HSE06 gives SnThTl2S4 (P2/m) a calculated smallest direct gap of 1.817 eV.